Simulation summary

r2SCAN+rVV10//rev-vdW-DF2 gives the reaction Al(N(CH3)2)(CH3)2* → Al(N(CH3)2)(CH3)* + CH3* on Al-terminated D023-ZrAl3(110) (remark: the same calculation in rev-vdW-DF2 missed its lab check; no saddle, as the path falls straight to the products; the top lies below the separated reactants or products) a maximum energy along the proposed reaction path, relative to the adsorbed reactant of -0.02 eV and a barrier along the proposed path, relative to the gas-phase reactant of -2.23 eV.
r2SCAN+rVV10//rev-vdW-DF2 predicts that the reaction AlH3(N(CH3)3)* → AlH3* + N(CH3)3* on Al-terminated RuAl(100) precovered with 3.1 (Cp) per nm² (1.61 nm² cell) (remark: the same calculation in rev-vdW-DF2 missed its lab check on clean surfaces' barriers; no saddle, and the path may rise further) has a maximum energy along the proposed reaction path, relative to the adsorbed reactant of 0.97 eV and a barrier along the proposed path, relative to the gas-phase reactant of -0.41 eV.